| Compound | Symmetry | System | Method | Result | lab value |
|---|---|---|---|---|---|
| Ag3Sn2Ge3P6 | I-43m | temperature: 300 | DFT (r2SCAN) | share of the heat-carrying phonons' scattering that is by four-phonon collisions at 300 K by the Boltzmann equation in r2SCAN 18.8 % | - |
| Co$_8$Ni | I4/mmm | - | DFT (r2SCAN) | calculated band gap 0.00 eV | - |
| LiGa$_2$(121) surface | Imma | - | DFT (r2SCAN) | work function 3.87 eV | - |
| tin selenide | P2$_1$3 | - | a learned potential, harmonic, on a structure that the potential relaxed and DFT didn't | lowest optical phonon at Γ (negative if imaginary) by a learned potential -30 cm⁻¹; highest phonon at Γ without the LO shift by a learned potential -30 cm⁻¹; lowest phonon among the waves that double the cell (negative if imaginary) by a learned potential 34 cm⁻¹; most imaginary phonon (negative, or 0 if there is none) by a learned potential -30 cm⁻¹; top of the phonon spectrum by a learned potential 168 cm⁻¹ | - |
| CaGe5(P2Se6)3 | P1 | - | HSE06, on the structure from r²SCAN+rVV10 | electronic permittivity in HSE06 7.79 | - |
| B$_2$OS$_2$ | P$\bar{3}$m1 | temperature: 300 | r²SCAN+rVV10 | share of the heat-carrying phonons' scattering that is by four-phonon collisions at 300 K by the Boltzmann equation in r2SCAN 8.0 %; free path beyond which half of the heat is carried at 300 K by the Boltzmann equation in r2SCAN 154.6 nm | - |
| PbSe$_4$ | P2$_1$2$_1$2$_1$ | level: amset-hse06, length: 12, thickness: 3, oxide: 0.7, gates: 2, supply: 0.6, off: -8 | DEVSIM and ngspice, from AMSET on HSE06's bands | delay of one stage of the ring 5.1 ps; energy that one stage of the ring takes in a cycle 2.51 fJ | - |
| Cu$_7$S$_3$Cl$_4$ | P3m1 | - | r²SCAN, from the optical spectrum | plasma energy of the free electrons 2.33 eV | - |
| NpWO$_6$ | Pc | - | derived from Berry phases for the Born charges (r²SCAN+U) | largest principal Born charge of W 9.92 e | - |
| ZnAl2 | Cmcm | - | optB86b-vdW | calculated band gap 0.00 eV | - |
| Hf2TaPt6 | Cmcm | (001) surface | DFT (r2SCAN) | work function 4.55 eV | - |
| Ba2LaNbO6 | C2/m | - | r²SCANh | calculated band gap 4.44 eV | - |
| Bi$_2$Ge$_2$O$_7$(10$\bar{2}$) surface | P2$_1$/c | - | DFT (r2SCAN) | surface energy 0.33 J/m² | - |
| Cu$_5$CdSn$_2$Te$_4$Se$_4$(101) surface | P$\bar{4}$2m | - | DFT (r2SCAN) | surface energy 0.39 J/m² | - |
| Y$_3$InO | Pm$\bar{3}$m | - | DFT (r2SCAN) | bulk modulus 87 GPa | - |
| SiC | Pnnm | - | hybrid DFT (HSE06) | calculated least direct gap 3.75 eV; density 3.20 g/cm³; energy above competing phases 41 meV/atom | SiC (cubic, F-43m): smallest direct gap = 6.0 eV (300 K); SiC (phase not stated): density = 3.211 g/cm³ (black abrasive grain, 98.7% SiC) |